Simulation summary

| compound | symmetry | system | functional | remark | formation energy for EF in the middle of the band gap [eV] | q minimizing the formation energy E_f(q) at EF = Eg/2 above the VBM [e] |
|---|---|---|---|---|---|---|
| sphalerite zinc telluride | - | carbon in an interstitial position, Δμi = 0 for all elements, relative to the elemental phases | r²SCAN+rVV10 with HSE06 band edges | a lower state may be missing; not checked against measurements | 5.33 | 0.00 |
| tellurantimony (antimony telluride) | - | boron substitutional on tellurium, Wyckoff position 6c, 3-fold coordinated by Sb, mean distance 3.00 Å, elemental reservoirs | rev-vdW-DF2 with HSE06 band edges | an unsure finite-size correction; not checked against measurements | 2.85 | -2 |
| α-AlF3 | R-3c | Ta on Al's site, with the pure elements as reservoirs | rev-vdW-DF2 with HSE06 band edges | not checked against measurements | 3.71 | 1 |
| macedonite (lead titanate) | - | iron substitutional on titanium, Δμi = 0 for all elements, relative to the elemental phases | r²SCAN with HSE06 band edges | not checked against measurements | 5.29 | -1 |